DFT results

[DFT-HSE06] NaSrInO3 (C2/m): ΔEf = -1.99 eV/atom
[DFT-r2SCAN] Sr3Be2P2F4 (I4/mmm): ΔEf = -2.69 eV/atom
[r2SCAN+rVV10] Cs2Zn3GaSb4 (C222): ΔEf = -0.36 eV/atom
[rev-vdW-DF2] mercury oxide (Cmcm): ΔEf = -0.34 eV/atom [measured: HgO (yellow, Pnma): formation enthalpy = -90 kJ/mol (298 K)]
[rev-vdW-DF2] AlBrCl4 (C2/c): ΔEf = -1.16 eV/atom
[DFT-r2SCAN] SrPt3Sb (P4mm): ΔEf = -0.72 eV/atom
[DFT-PBEsol] Y2Zr2MoH6 (I4/mmm): ΔEf = -0.56 eV/atom
[DFT-r2SCAN] ZrNi3B2 (P6/mmm): ΔEf = -0.47 eV/atom
[DFT-r2SCAN] ZrCoSi (Pnma): ΔEf = -0.81 eV/atom
[r2SCAN+rVV10] ZrCl4 (P2/c): ΔEf = -2.16 eV/atom [measured: formation enthalpy = -980.5 kJ/mol (single crystal, 298 K)]
[DFT-r2SCAN] SrGa2GeO6 (C2/m): ΔEf = -2.26 eV/atom
[DFT-r2SCAN] Li3Cu (P63/mmc): ΔEf = 0.07 eV/atom
[DFT-r2SCAN] Li9Y (P4/mmm): ΔEf = 0.04 eV/atom
[r2SCAN+rVV10] Li3SrNi3N3 (Pmm2): ΔEf = -0.44 eV/atom
[r2SCAN+U] La2CoAlO6 (R-3): ΔEf = -3.13 eV/atom
[r2SCAN+rVV10] ScNHI (Cmcm): ΔEf = -1.33 eV/atom
[DFT-r2SCAN] KSr3BiO6 (R-3c): ΔEf = -2.27 eV/atom
[DFT-r2SCAN] huntite-type terbium aluminum borate: ΔEf = -3.09 eV/atom
[r2SCAN+rVV10] InNbS2 (P-6m2): ΔEf = -1.03 eV/atom
[r2SCAN+rVV10] CsCuSe (Cmcm): ΔEf = -0.83 eV/atom
[r2SCAN+rVV10] TaGe2 (Pnma): ΔEf = -0.18 eV/atom
[DFT-r2SCAN] LuMgIn2 (I4/mmm): ΔEf = -0.33 eV/atom
[DFT-r2SCAN] LuAuSi (P-6m2): ΔEf = -0.82 eV/atom
[DFT-r2SCAN] SrPt3P (I4mm): ΔEf = -0.90 eV/atom
[DFT-r2SCAN] Li7Ba3Pd2 (P-3m1), no spin: ΔEf = -0.20 eV/atom
[DFT-r2SCAN] tetragonal palladium monoxide (P4_2/mmc): ΔEf = -0.59 eV/atom [measured: formation enthalpy = -115.5 kJ/mol (tetragonal, 298 K)]
[r2SCAN+rVV10] Cs2HfTe3 (C2/m): ΔEf = -1.17 eV/atom
[DFT-PBEsol] ordered CaMg0.5Hg0.5 (Fm-3m): ΔEf = -0.34 eV/atom
[optB86b-vdW] molybdenum dibromide dioxide (Cc): ΔEf = -1.36 eV/atom [measured: MoO2Br2 (phase not stated): formation enthalpy = -150.4 kcal/mol, or -1.304 eV/atom (298 K)]
[DFT-r2SCAN] NaCaN2 (Imm2): ΔEf = -0.33 eV/atom
[DFT-r2SCAN] CaC6 (R-3m): ΔEf = -0.07 eV/atom
[r2SCAN+rVV10] ZnIr2Te4 (Fd-3m): ΔEf = -0.32 eV/atom